DFT results

| formula | case | functional | remark | isotropic ²⁹Si hyperfine parameter A_iso [MHz] | ²⁹Si dipolar hyperfine coupling T (A∥ = a_iso + 2T) [MHz] |
|---|---|---|---|---|---|
| diamond cubic silicon | selenium substitutional paired with a sulfur substitutional, charge +1, spin 1/2, about C3v symmetry, nucleus: Si with 4 Si at 2.35 to 2.37 Å, 5.9 Å from the atom with the most spin, mean of 6 alike | PBEsol on HSE06 geometries | probably depends on the cell's size; sensitive to the k-mesh; the isotropic part lacks core polarization | -10.8 | -0.30 |
| 4H-silicon carbide | interstitial fluorine paired with antisite silicon on the carbon sublattice, 4H polytype, charge 0, spin 1/2, on the hexagonal site of C, about Cs symmetry, nucleus: Si with 3 C at 1.84 to 1.86 Å and 1 Si at 2.24 Å, 2.24 Å from the atom with the most spin | DFT-HSE06 | this charge is never the stable one; the isotropic part lacks core polarization | -96.6 | -37.7 |